crystal & case & functional & remark & solute segregation energy, referenced to a substitutional site in bulk Ir (negative values favour segregation) [eV] \\
\hline
fcc Ir Σ7 (321)[-111] symmetrical tilt boundary containing Mg & Ir substitutional site, 2.0 Å off the boundary plane, 1 solute/0.83 nm² & r2SCAN & this method missed its lab check & -0.17 \\